Simulation summary

## MgAu2ZnIn (P3m1)
PBEsol results
formation energy: -0.34 eV/atom

## Li2Zn2AsP (Cm)
r2SCAN+D3(BJ)-ATM results
formation energy: -0.61 eV/atom